1. Ge3H, sheet, with Br for the outermost H: HSE06 hybrid DFT electron affinity 5.21 eV
2. rutile GeO2 [P42/mnm], (100) surface, 4.5 Å film: HSE06 hybrid DFT electron affinity 5.79 eV
3. ordered Sn₀.₅Ge₀.₅Sb₂Te₄ [No. 10], sheet, 2 layers thick: DFT-LDA electron affinity 4.28 eV
4. cubic SrF2 [Fm-3m], (111) surface, 6.8 Å film: PBEsol+D3(BJ) electron affinity 1.42 eV
5. (0001) α-quartz silica surface [No. 154], film thickness 10.9 Å: DFT (PBEsol) electron affinity 4.62 eV; vs lab value: SiO2 (phase not stated): electron affinity 0.9 eV
6. ScSbS₃, sheet: DFT (PBE) (remark: doubtful) electron affinity 5.24 eV
7. LiI, (110) film, about 10 Å thick, with Cu for the outermost Li: DFT (PBEsol) electron affinity 4.20 eV
8. BiSbSeTe₂ [No. 160], sheet, 1-layer slab: HSE06@PBE (remark: doubtful) electron affinity 4.14 eV
9. (0 1 0) brookite titanium dioxide surface [No. 61], film thickness 9.2 Å: DFT (PBEsol) electron affinity 5.31 eV; vs lab value: TiO2 (phase not stated): electron affinity 3.9 eV
10. (112̄0) In₂AlP₂As surface [No. 156], film thickness 4.1 Å: RPBE electron affinity 3.36 eV
11. Hf2SnS6, neutral Hf vacancy in a sheet, 27-atom cell: DFT (PBEsol) (remark: doubtful) electron affinity 5.28 eV
12. (1 1 1) vacancy-ordered double perovskite rubidium hexachlorotitanate surface [No. 225], film thickness 17.1 Å: DFT (PBEsol) electron affinity 4.46 eV
13. (0 0 1) rocksalt yttrium nitride surface [No. 225], film thickness 12.3 Å: DFT (PBEsol) electron affinity 3.13 eV
14. VNbO4 [Imm2], (100) surface, 3.9 Å film: DFT (PBEsol) electron affinity 3.96 eV
15. SnGe [P3m1], (11-20) surface, 4.3 Å film, hydrogen-capped: DFT (PBEsol) electron affinity 3.43 eV
16. Ga2TeSe [R3m], sheet, 2 layers: HSE06@PBE (remark: doubtful) electron affinity 4.27 eV